HISS gives the Be–Mg complex (Be<sub>Si</sub>–Mg<sub>Si</sub>) in 4H-silicon carbide in P6<sub>3</sub>mc, No. 186 (on the hexagonal site of Si and the hexagonal site of Si, net spin 1 μB at charge -1 and 0 μB at charge -2, in a metastable form at charge -2) (remark: the spin is unsure; such barriers missed their lab check, and real ones can be far lower) a Marcus barrier for electron capture in charge state -1 of 1.72 eV and a Marcus activation energy for hole capture by the defect in charge state -2 of 0.43 eV.

r2SCAN+rVV10//rev-vdW-DF2 gives the reaction Si2H6* + F* → SiH3SiH2* + HF* on Ru/Si-terminated CsCl-type RuSi(110) precovered with 12.3 F per nm² (0.97 nm² cell) (remark: the same calculation in rev-vdW-DF2 missed its lab check on clean surfaces' barriers; the layer has a lower arrangement that the search missed; the surface itself rearranges; the layer rearranges into a lower form than its reference; may include a further rebuilding of the surface; only an estimate, as no saddle converged; it binds differently on the clean surface) an E<sub>TS</sub>(covered) − E<sub>TS</sub>(clean), both relative to the gas phase of 2.62 eV.